Simulation summary

| Crystal | Space group | Method | Result |
|---|---|---|---|
| NiRhIn2 | P4/mmm, No. 123 | r2SCAN meta-GGA | volume 15.8 Å³/atom |
| SrYPt<sub>2</sub>As<sub>2</sub> (strontium yttrium platinum arsenide) | P6<sub>3</sub>/mmc | r2SCAN meta-GGA | states at Fermi level with spin-orbit coupling 0.33 per eV per atom |
| Ba<sub>2</sub>Y<sub>2</sub>Mn<sub>4</sub>O<sub>11</sub> (barium yttrium manganese oxide) | Cmmm | r2SCAN+U | energy above hull 20 meV/atom; density 6.02 g/cm³ |
| SrPt<sub>3</sub>Al<sub>2</sub> intermetallic | P6/mmm | r2SCAN meta-GGA | absorption of a small sphere in water (400 to 700 nm) 25 μm²/μm³; absorption of a small sphere in water (700 to 1350 nm) 4.0 μm²/μm³ |
| Fe<sub>2</sub>AsP | Pmc2<sub>1</sub> | r2SCAN meta-GGA | mean Bader charge (Fe) 0.44 e; mean Bader charge (As) -0.33 e; mean Bader charge (P) -0.55 e |
| Ca<sub>3</sub>Ge<sub>2</sub>Si<sub>2</sub> | Immm | r2SCAN meta-GGA | nearest neighbours (Si–Si) 2.37 Å; nearest neighbours (Ge–Si) 2.45 Å; nearest neighbours (Ca–Ge) 3.06 Å; nearest neighbours (Ca–Si) 3.09 Å |
| In<sub>6</sub>I<sub>5</sub>Cl | C2/m | r2SCAN+rVV10 | energy above hull 61 meV/atom; cohesive energy 2.58 eV/atom; density 5.11 g/cm³; formation energy with spin-orbit coupling -0.527 eV/atom |
| Ag<sub>3</sub>TaSe<sub>2</sub>S<sub>2</sub> | Cmm2 | r2SCAN+rVV10 | electron density of states mass 0.68 m_e; effective density of conduction states at 300 K 1.4e+19 per cm³; distance to the next conduction band 0.39 eV; hole mass 0.85 m_e; hole density of states mass 1.1 m_e; effective density of valence states at 300 K 2.8e+19 per cm³ |
| Ti<sub>2</sub>Ga<sub>3</sub>Al<sub>3</sub> intermetallic | Pmmm | r2SCAN meta-GGA | wavelength (dip in reflectance) 650 nm; reflectance (dip in reflectance) 44 % |
| YPdIn<sub>2</sub> intermetallic | Cmcm | r2SCAN meta-GGA | interband ε2 (3 eV) 11; interband ε2 (5 eV) 7.2 |
| V4GaAlN2 | P-6m2 | r2SCAN meta-GGA | plasma frequency 2.64 eV; rms Fermi velocity 2.36 ×10⁵ m/s; resistivity times mean free path 18.1 ×10⁻¹⁶ Ω m²; lowest plasma frequency 1.30 eV; highest plasma frequency 3.10 eV; resistivity times mean free path along best axis 13.7 ×10⁻¹⁶ Ω m² |
| Ba<sub>2</sub>Pt<sub>5</sub>B<sub>4</sub> (barium platinum boride) | C2/m | r2SCAN meta-GGA | mean Bader basin volume (Ba) 22.7 Å³; mean Bader basin volume (Pt) 20.0 Å³; mean Bader basin volume (B) 8.2 Å³ |
| Rb<sub>3</sub>Sb<sub>2</sub>I<sub>6</sub>Cl<sub>3</sub> | P-3m1 | r2SCAN+rVV10 | quadrupole coupling size (I) 854 MHz; highest NQR line (I) 256 MHz; field gradient Vzz (Cl) 11.3 ×10²¹ V/m²; field gradient's asymmetry (Cl) 0.09; quadrupole coupling size (Cl) 22.3 MHz; highest NQR line (Cl) 11.2 MHz |
| NiPS | Pbcn | r2SCAN meta-GGA | r2SCAN gap without the coupling 0.69 eV |
| LaYCo<sub>4</sub> intermetallic | Pmmm | r2SCAN meta-GGA | shear modulus 41.7 GPa; Young's modulus 109 GPa; Poisson ratio 0.31; density 6.87 g/cm³; hydrostatic bulk modulus 93.4 GPa; universal anisotropy index 0.28 |
| LaYGe (lanthanum yttrium germanide) | I4/mmm | r2SCAN meta-GGA | electrons per atom (filled shells, La 5d) 2.0; band centre from the Fermi level (filled shells, La 5d) -1.48 eV; electrons per atom (filled shells, La 4f) 0.1; band centre from the Fermi level (filled shells, La 4f) -1.21 eV; electrons per atom (filled shells, Y 4d) 2.0; band centre from the Fermi level (filled shells, Y 4d) -1.60 eV |